Computed values

When MgBeTe2 [I-42d] (temperature: 300, mass of: Mg, mass: 65.4) is calculated with Boltzmann equation in r²SCAN+rVV10, with Mg's mass set to 65.4, the r2SCAN Boltzmann-transport lattice thermal conductivity κ_lat at 300 K, averaged over x, y and z, with the mass of one element artificially changed is 9.80 W/m-K, the maximum directional κL at 300 K from the r2SCAN phonon Boltzmann transport equation with one element's mass modified is 10.27 W/m-K, the lattice thermal conductivity along the least conductive direction at 300 K (BTE, r2SCAN, one element's atomic mass modified) is 8.85 W/m-K, the κ_lat anisotropy ratio (max/min) at 300 K from the r2SCAN phonon BTE with mass substitution on a single element is 1.16, the direction-averaged κL at 300 K without isotope scattering (r2SCAN phonon BTE, modified atomic mass for one element) is 10.24 W/m-K and the mean phonon Γ/ω at 300 K (r2SCAN BTE, atomic mass of one species altered) is 0.64 %.
When rhombohedral PaLaS₄ [R-3m, no. 166] is calculated with AMSET without the carriers' screening of phonons (r²SCAN's bands fitted to HSE06's, with spin-orbit coupling), the hole mobility at 900 K (AMSET) is 2 cm2/V·s, the maximum p-type power factor at 900 K from AMSET is 15.1 μW/(cm K²), the thermoelectric power from AMSET for 10¹⁹ holes/cm³ at 900 K is 614 μV/K, the peak p-type ZT at 900 K with an assumed lattice thermal conductivity is 1.01, the hole mobility μh at 900 K along the second-highest-mobility axis (AMSET) is 2 cm2/V·s and the inverse hole lifetime due to polar phonons in the impurity-free crystal at 900 K is 430.0 per ps.
When brunogeierite (Fe₂GeO₄) is calculated with r²SCAN+U with independent particles and r²SCAN+U's gap, the independent-particle electronic dielectric constant is 4.26, the absorption coefficient at 589 nm is 0.08 per μm and the theoretical maximum solar cell efficiency for a film 30 nm thick is 0.91 %.
We ran HSE on rhombohedral Sb₂SeCl [R-3m, no. 166] and found that its theoretical electronic band gap is 0.00 eV.
When monoclinic Co₄Fe₅Ge(201) [C2/m, no. 12] is calculated with r²SCAN, the electron work function is 4.28 eV.
When trigonal SnInO₃ [P-31m, no. 162] is calculated with TASK, the theoretical difference between the minimum direct gap and the fundamental gap with the TASK functional is 0.13 eV.
We ran r²SCAN on monoclinic ZnNa₂SiO₄ [Pc, no. 7] and found that its static k value is 5.8.
We ran Meep, on r²SCAN on tetragonal Ir₅FeMg₂B₂ [P4/mbm, no. 127] and found that its dense L/S contrast of the mask is 96.0 % and its best focus (BF) difference between two pitches on the photomask is 6.9 nm.